Computed values

We ran r²SCAN+rVV10 on a surface Si atom (bonded to 3 Co and Si, and to Ni of the adsorbate; 0.1 Å above the adsorbate-free surface's top heavy atom) beside intact adsorbed NiCp2 on clean Si-Co-Si trilayer-terminated CoSi2(111) (coverage = 0.91/nm2) (remark: partly dissociated, with a bond stretched by over 18%) and found that its length of the shortest silicon–cobalt bond is 2.23 Å, its distance from Si to its farthest bonded Co neighbor is 2.31 Å, its length of the Si–Si bond is 2.57 Å and its r(Si_surf–Ni_ads) is 2.30 Å.